At the PET-MAD-S 1.6 (machine-learned potential) level, CsY2CuS4 in Cmcm, #63 shows a ΔE_f of -1.9 eV atom⁻¹.
According to PET-OMat-S (machine-learned potential), Sc3Al2N5 in R-3m, #166 has a ΔE_f of -1.6 eV atom⁻¹.
At the MACE-MPA-0 (machine-learned potential) level, GeSiO4 in I4_1md, #109 shows a ΔE_f of -2.3 eV atom⁻¹.
At the GGA-PBEsol level, CaZnO2 in R-3m, #166 (R-3m site ordering, fraction of unlike pairs = 38%) shows a ΔE_f of -2.2 eV atom⁻¹.
At the GGA-PBE level, TiZr3O8 in P2/m, #10 (remark: doubtful: it includes the strain energy of another functional's geometry) shows a ΔE_f of -3.3 eV atom⁻¹.
At the PBE+U level, RuMnO4 in C2/m, #12 shows a ΔE_f of -1.6 eV atom⁻¹.
At the rev-vdW-DF2 level, GeSn5N8 in Pm (remark: doubtful: it includes the strain energy of another functional's geometry) shows a ΔE_f of 0.3 eV atom⁻¹.
According to GGA-PBE, Nb5MoC3P3 in P3m1, #156 has a ΔE_f of -0.5 eV atom⁻¹.
According to GGA-PBEsol, HfZrTa2O8 in Pm, #6 has a ΔE_f of -3.1 eV atom⁻¹.
At the r2SCAN+rVV10 level, Ta2VC3 in P-6, #174 shows a ΔE_f of -0.1 eV atom⁻¹.
According to GGA-PBE, Fe3Co3Zn2C2 in P4mm, #99 (remark: doubtful: it includes the strain energy of another functional's geometry) has a ΔE_f of 0.0 eV atom⁻¹.
According to PET-OMat-S+D3(BJ) (machine-learned potential), Cs2AgAuI3Cl3 in Amm2 (Amm2 order with 33% unlike pairs) has a ΔE_f of -1.1 eV atom⁻¹.
At the GGA-PBE level, NbP in P-6m2, #187 shows a ΔE_f of -1.0 eV atom⁻¹.
At the MACE-MPA-0 (machine-learned potential) level, HfMoCo2Si2 in Pmn2_1, #31 shows a ΔE_f of -0.7 eV atom⁻¹.
According to SevenNet-l3i5 (machine-learned potential), CsCuO in I4/mmm, #139 has a ΔE_f of -1.0 eV atom⁻¹.
According to PET-OMat-S (machine-learned potential), PbSiC2 in R3m, #160 has a ΔE_f of 0.8 eV atom⁻¹.
According to GGA-PBE, BaCo2Si2 in P2_1/c, #14 has a ΔE_f of -0.5 eV atom⁻¹.
According to GGA-PBEsol, LiCaP in P-62m has a ΔE_f of -1.1 eV atom⁻¹.
At the r²SCAN level, CoPtSi4 in R-3m shows a ΔE_f of -0.4 eV atom⁻¹.
According to GGA-PBEsol, NiPdGe2 in P2_1/m, #11 (remark: doubtful: it includes the strain energy of another functional's geometry) has a ΔE_f of -0.4 eV atom⁻¹.
According to LDA, Pb2HfSnO6 in P4/mmm, #123 has a ΔE_f of -2.3 eV atom⁻¹.
At the PBE+U level, Ba3Fe2TiO8 in Ama2, #40 shows a ΔE_f of -2.8 eV atom⁻¹.
According to GGA-PBE, a sheet of SnZrBi2Br2 has a ΔE_f of -0.4 eV atom⁻¹.
According to LDA, AuNiPdSn in P3m1 (remark: doubtful: it includes the strain energy of another functional's geometry) has a ΔE_f of 0.1 eV atom⁻¹.
At the LDA level, Li2TaVO6 in C2/m, #12 shows a ΔE_f of -2.8 eV atom⁻¹.
According to AM05, YSc2Al2N5 in R3m, #160 (remark: doubtful: it includes the strain energy of another functional's geometry) has a ΔE_f of -1.7 eV atom⁻¹.
At the GGA-PBEsol level, Ge3Si in P-4m2 shows a ΔE_f of 0.0 eV atom⁻¹.
At the PET-MAD-S 1.6 (machine-learned potential) level, Ca2NF in R-3m, #166 shows a ΔE_f of -2.3 eV atom⁻¹.
According to r2SCAN+D3(BJ), GeHg2SnO5 in P3m1, #156 has a ΔE_f of -1.0 eV atom⁻¹.
According to r2SCAN+rVV10, Ba2LaAu3O6 in P4/mmm, #123 (remark: doubtful: it includes the strain energy of another functional's geometry) has a ΔE_f of -1.8 eV atom⁻¹.
According to LDA, ZrSe2 in P-3m1 (remark: doubtful: it includes the strain energy of another functional's geometry) has a ΔE_f of -1.4 eV atom⁻¹.
According to PET-OMAD-S (machine-learned potential), Ti2PtS2Se4 in P3m1 (remark: doubtful: it includes the strain energy of another functional's geometry) has a ΔE_f of -0.9 eV atom⁻¹.